Computed values

Compound, Symmetry, Case, Method, Remark, Ionization potential [eV]
Sc4GeO8, C2/m, "(100) surface, 15.1 Å film", vdW-DF3-opt2, -, 8.03
orthorhombic CsBeBr3, Cmc21, "(010) face, 14.2 Å thick layer", DFT (PBEsol), "doubtful: the cells may differ in a second way, such as a distortion that only some of them made, so their differences needn't come from the stated change", 6.38
orthorhombic ordered Cd0.2Hg0.8Te, Imm2, "(010) face, 11.5 Å thick layer", HSE06 hybrid DFT, -, 5.36
monoclinic Zn5S2SeTe2, Cm, "(010) face, 8.1 Å thick layer", r2SCAN+rVV10, -, 5.85
orthorhombic CdHg2S3, Imm2, "(100) face, 12.4 Å thick layer", HISS, -, 6.57
orthorhombic ordered Hg0.6Zn0.4Te, Imm2, "(100) face, 4.5 Å thick layer", HSE06 hybrid DFT, -, 5.61
trigonal Mg2Al2Se3Te2, P-3m1, "sheet, 2-layer stack", PBEsol+D3(BJ), -, 5.05
CaO4Cl2, -, "neutral Cl vacancy in a sheet, 28-atom cell", HISS, doubtful, 5.94
Ga2TeS, C2/m, "sheet, 1 layer", r2SCAN+D3(BJ), -, 5.75
rhombohedral Mg2Cd2S3Te, R3m, "(11-20) face, 6.3 Å thick layer", DFT (PBEsol), -, 5.73
tetragonal Ba2MgS2I2, I4/mmm, "(100) face, 5.0 Å thick layer", r2SCAN+rVV10+SOC, -, 5.83
cubic Cs3CoH6, Fm-3m, "(110) face, 6.2 Å thick layer", r2SCAN meta-GGA, -, 2.02
tetragonal ordered In0.4Ga0.6P, I-4m2, "(100) face, 5.9 Å thick layer", HSE06 hybrid DFT, -, 5.60
hexagonal Li2S, P63/mmc, "(11-20) face, 9.7 Å thick layer", DFT-LDA, -, 5.24
Ge2PtS2Te2, -, "neutral Pt vacancy in a sheet, 35-atom cell", r2SCAN+D3(BJ)-ATM, -, 5.96
monoclinic Ga6Te5Se, Cm, "sheet, 2-layer stack", r2SCAN+D3(BJ), doubtful, 5.11
SnSe, -, sheet, r2SCAN meta-GGA, -, 4.48
orthorhombic Ca2CdBi2, Cmc21, "(100) face, 9.5 Å thick layer", HSE03+SOC, -, 3.71
4H-AgI, P63mc, "sheet, 2-layer stack", rVV10, -, 5.80
Sc3Ga2N5, Immm, "(010) surface, 8.9 Å film", rMS-RPBEl, -, 3.85
Hf3PtS8, -, "Vac_S^× defect (site 4 of 4) in a sheet, calculated in a cell of 36 atoms", HISS, doubtful, 7.14
wurtsalt ZnZrN2, -, "(11-20) face, 6.5 Å thick layer", HISS, -, 5.25
ZrTiSnS6, -, sheet, HSE06 hybrid DFT, -, 7.01
monoclinic Cd3Se2Te, Cc, "(010) face, 3.8 Å thick layer", r2SCAN meta-GGA, -, 5.73